Calculated properties

The removal of one surface atom as Ti(g) on rearranged form of bare C54-TiSi2(001), after adsorbing 7.7 S per nm² (1.57 nm² cell) was studied in RPBE//r2SCAN+rVV10 (remark: not checked against measurements; a rebuilt layer, which a real surface needn't reach; an upper bound), where its removal energy (at the easiest site found, with any ligands taken from the surface) equals 6.50 eV.
Within r²SCAN, an In atom (bonded to 6 O; 4.00 Å from the defect) at an O vacancy holding two H (charge 0; as two H on metals; the missing O was bonded to 3 In and 1 Zn; nearest metals In at 1.7 Å, Zn at 2.3 Å, In at 2.4 Å, In at 2.7 Å and In at 3.6 Å) in amorphous indium-zinc oxide (1:3 In:Zn) (remark: not checked against measurements; a learned potential made the glass; with the core hole its sign may differ) is found to have an initial-state In 1s binding-energy shift (relative to its element's mean in the defect-free film) of 0.06 eV and an initial-state In 1s binding-energy shift (relative to the same atom without the defect) of -0.08 eV.
An O atom (bonded to 4 Zn; 3.41 Å from the defect) (the lower in coupling of 2 such) at interstitial H (charge +1; as a hydroxyl; nearest metals Zn at 2.2 Å, Zn at 2.4 Å, Zn at 2.6 Å, Zn at 2.7 Å and In at 2.8 Å) in amorphous indium-zinc oxide (1:5 In:Zn) was studied in r²SCAN (remark: such values missed their lab check; a learned potential made the glass), where its quadrupole coupling C_Q of ¹⁷O equals -0.99 MHz and its field-gradient asymmetry η equals 0.61.
A surface Ta atom (bonded to 5 N, and to C of the adsorbate; 2.6 Å below the adsorbate-free surface's top heavy atom) beside reacted CF2 (split into C (on N and Ta) and 2 × F (on Ta)) on bare cubic TaN(100), distorted (coverage 0.65 per nm²) was studied in RPBE ΔSCF on r2SCAN+rVV10 geometries (remark: its lab check passed, but had no case like this; the thin slab distorts; the surface is metastable, as it has a lower form; the slab is probably too thin, so it may be 0.4 eV off; its calibration, in a metal, may not carry over; other products may be lower), where its core-level Ta 4f7/2 binding energy (from the Fermi level, calibrated to one measured line) equals 23.30 eV.
an O dangling bond (backed by one Si) with added H near the interface of SiO2 on Si(111) (model 2) (0.7 Å from interface 2 on the amorphous SiO2 side) was studied in HSE06 (remark: one site in one model; shallow levels aren't counted; a lower structure may be missing), where its stable charge across the gap of Si equals 0.00 e.
Within HISS, Cu on Ti's site in rutile TiO2 in P42/mnm (net spin 1 μB at charge -2 and 0 μB at charge -3) (remark: depends on the cell's size; such values missed their lab check) is found to have a relaxation energy (charge -2, from the geometry of charge -3) of 0.86 eV, a Huang Rhys factor (charge -2, from the geometry of charge -3) of 17, an effective phonon energy (charge -2, along the -2/-3 configuration coordinate) of 42 meV, a relaxation energy (charge -3, from the geometry of charge -2) of 0.83 eV, a Huang Rhys factor (charge -3, from the geometry of charge -2) of 19 and an effective phonon energy (charge -3, along the -2/-3 configuration coordinate) of 36 meV.
SiH3SiHSiH3 adsorbed on Co/Si-terminated CoSi(100) precovered with 0.6 iPr-dad per nm² (1.56 nm² cell, iPr-dad: 1,4-diisopropyl-1,4-diazabutadiene) was studied in r2SCAN+rVV10//rev-vdW-DF2 (remark: the same calculation in rev-vdW-DF2 missed its lab check on clean surfaces; the slab's lower magnetic state isn't used), where its formation energy (against SiH4(g) and H2(g)) equals -4.07 eV.
AlAs (F-43m) with Be on 3.12% of the Al sites (6.8×10²⁰ cm⁻³) (periodic array of neutral dopants, at the undoped r2SCAN lattice, no spin-orbit coupling) was studied in TASK on r2SCAN geometries (remark: the same calculation in HSE06 missed its lab check), where its calculated change in the band gap on doping (between the host-like band edges) equals -0.022 eV.